Simulation summary

We ran DFT (PBEsol) on Cd₃SbI₃ in Pm-3m and found that its lowest optical phonon at the zone centre (negative if imaginary) is 19.97 cm⁻¹.

When Sc4Pt3Zn in P4/mmm is calculated with optB88-vdW, the volume is 18 Å³/atom.

When ZrSnPt₃Se₁₀ (zirconium tin platinum selenide) in P3m1 ((0001)-plane biaxial strain: +1.6%) is calculated with r2SCAN+rVV10+SOC, the computed band gap is 0.0 eV.

We ran PET-OMAD-S (machine-learned potential) on HfZn₇ intermetallic in Fm-3m and found that its longitudinal speed of sound in a polycrystal is 4.043 km/s, its transverse speed of sound in a polycrystal is 1.918 km/s and its elastic Debye temperature is 258.6 K.

When KLiZnTe2 in I-4m2 is calculated with DFT (r2SCAN), the mean electron mass is 0.20 m_e.

We ran GAM on Sn₂Ge₂SSe₃ in I4/mmm (at 4 gigapascals) and found that its volume is 25 Å³/atom.

When InSc₂Al₄N₇ (indium scandium aluminum nitride) in R3m is calculated with r2SCAN-L, the hole mass (harmonic mean over directions) is 0.778 m_e.

When Co₂CuSn intermetallic in Fm-3m is calculated with DFT (r2SCAN), the volume is 13 Å³/atom.